Computed values

HSE06 ΔSCF on r2SCAN+rVV10 geometries predicts that a surface Hf atom (bonded to 6 O and N, and to F of the adsorbate; 1.6 Å below the adsorbate-free surface's top heavy atom) beside intact adsorbed MoF6 on aminated monoclinic HfO2(001) slab with 3.8 NH2 and 3.8 OH per nm², both in bridge sites (at a coverage of 0.95/nm²) (remark: its lab check passed, but had no case like this; the surface is metastable, as it has a lower form; at best metastable, as a reacted form is lower; less sure for a transition metal in a compound) has a Hf 4f7/2 binding energy shift relative to the substrate peak of 0.45 eV.

HSE06 ΔSCF on r2SCAN+rVV10 geometries predicts that a Hf atom (in C11H24HfN3; bonded to 3 N and 5 C, and to O of the surface) of reacted HfCp(NMe2)3 (turned into C11H24HfN3 (with H from the slab, on O)) on (0001) surface of β-Si3N4 with OH and NH coverages of 6.0 and 6.0 nm⁻² (at a coverage of 0.67/nm²) (remark: not checked against measurements; the surface is metastable, as it has a lower form; other products may be lower; less sure for a transition metal in a compound) has a ΔE_B(Hf 4f7/2) vs. gas-phase CpHf[N(CH3)2]3 (Hf bonded to 3 N and 5 C) of 0.70 eV.

PBEsol ΔSCF on r2SCAN+rVV10 geometries predicts that a Hf atom (bonded to 4 I, and to 2 O of the surface) of intact adsorbed HfI4 on hydroxylated monoclinic ZrO2(-111) surface (4.5 bridging OH/nm²) (at a coverage of 0.75/nm²) (remark: not checked against measurements; a bond of the surface opens; less sure for a transition metal in a compound) has a XPS chemical shift of Hf 4f7/2 vs. Hf bonded to 4 I in HfI4(g) of -1.99 eV.

r2SCAN ΔSCF on r2SCAN+rVV10 geometries gives a Hf atom (in C9H24HfN3; bonded to 3 N, and to 2 O of the surface) of the adsorbed product of the step O-H* + Hf(NEtMe)4 → O-Hf(NEtMe)3* + HNEtMe on hydroxylated wurtzite ZnO(10-10), with 3.0 terminal OH, 3.0 bridging OH and 3.0 H2O per nm² of surface (at a coverage of 0.75/nm²) (remark: not checked against measurements; the product may have lower forms; less sure for a transition metal in a compound) a Hf 4f7/2 binding energy shift relative to Hf bonded to 4 N in gas-phase Hf(NEtMe)4 of -0.24 eV, an initial-state component of the Hf 4f7/2 CLS relative to Hf bonded to 4 N in gaseous TEMAH of 0.46 eV and a final-state relaxation contribution to the Hf 4f7/2 XPS shift relative to Hf bonded to 4 N in the gas-phase Hf(NEtMe)4 molecule of -0.70 eV.

PBEsol ΔSCF on r2SCAN+rVV10 geometries predicts that a Hf atom (in C6H17HfN2O; bonded to 2 N and O, and to 2 O of the surface) of the adsorbed product of the step O-Hf(NEtMe)3* + H2O → O-Hf(NEtMe)2(OH)* + HNEtMe (earlier: Hf(NEtMe)4 binds at O-H and loses NEtMe as HNEtMe) on a-Ta2O5 with OH coverage of 4.7 nm⁻² (at a coverage of 0.79/nm²) (remark: not checked against measurements; one small patch, and a learned potential made the glass; the surface is metastable, as it has a lower form; the product may have lower forms; less sure for a transition metal in a compound) has a Hf 4f7/2 binding energy shift relative to Hf bonded to 4 N in gas-phase Hf(NEtMe)4 of 0.25 eV.

r2SCAN ΔSCF on r2SCAN+rVV10 geometries predicts that a Hf atom (bonded to 4 I, and to 3 Co of the surface) of intact adsorbed HfI4 on bare Co(0001) surface (at a coverage of 1.19/nm²) (remark: not checked against measurements; about the mean of a spin-split line; less sure for a transition metal in a compound) has a XPS chemical shift of Hf 4f7/2 vs. Hf bonded to 4 I in HfI4(g) (adsorbate-free surface work function added) of -2.80 eV, an initial-state Hf 4f7/2 binding energy shift (vs. Hf bound to 4 I in gaseous HfI4, work function of the adsorbate-free surface added) of -0.33 eV and a final-state (FS) term of the Hf 4f7/2 CLS (ref. Hf bound to 4 I in HfI4 gas, adsorbate-free surface WF added) of -2.47 eV.

HSE06 ΔSCF on r2SCAN+rVV10 geometries gives a Hf atom (bonded to 4 F, and to 3 O of the surface) of intact adsorbed HfF4 on hydroxylated anatase TiO2(001), with 4.7 terminal OH per nm² (coverage 0.78 per nm²) (remark: not checked against measurements; the real surface's full reconstruction is left out; less sure for a transition metal in a compound) a XPS chemical shift of Hf 4f7/2 vs. Hf bonded to 4 F in HfF4(g) of -2.37 eV.

HSE06 ΔSCF on r2SCAN+rVV10 geometries predicts that a Hf atom (in Cl2Hf; bonded to 2 Cl, and to 3 O of the surface) of the adsorbed product of the step O-H* + O-HfCl3* → (O)2HfCl2* + HCl (earlier: HfCl4 binds at O-H and loses Cl as HCl) on α-Al2O3 (0001) (hydroxylated, bridging OH: 15.3 nm⁻²) (at a coverage of 0.73/nm²) (remark: not checked against measurements; the product may have lower forms; less sure for a transition metal in a compound) has a XPS chemical shift of Hf 4f7/2 vs. Hf bonded to 4 Cl in HfCl4(g) of -3.59 eV.

r2SCAN ΔSCF on r2SCAN+rVV10 geometries predicts that a Hf atom (bonded to 4 N, and to F of the surface) of intact adsorbed Hf(NEtMe)4 on α-cristobalite SiO2(101) surface with 4.9 F atoms per nm² (at a coverage of 0.61/nm²) (remark: not checked against measurements; less sure for a transition metal in a compound) has a Hf 4f7/2 binding energy shift relative to Hf bonded to 4 N in gas-phase Hf(NEtMe)4 of 1.18 eV, an initial-state component of the Hf 4f7/2 CLS relative to Hf bonded to 4 N in gaseous TEMAH of 1.70 eV and a final-state relaxation contribution to the Hf 4f7/2 XPS shift relative to Hf bonded to 4 N in the gas-phase Hf(NEtMe)4 molecule of -0.52 eV.

RPBE ΔSCF on r2SCAN+rVV10 geometries gives a Hf atom (in HfI3; bonded to 3 I, and to 4 Si and 3 Co of the surface) of reacted HfI4 (split into HfI3 (on Co and Si) and I (on Co and Si)) on clean Si-Co-Si trilayer-terminated CoSi2(111) (at a coverage of 0.91/nm²) (remark: not checked against measurements; other products may be lower; less sure for a transition metal in a compound) a XPS chemical shift of Hf 4f7/2 vs. Hf bonded to 4 I in HfI4(g) (adsorbate-free surface work function added) of -2.54 eV.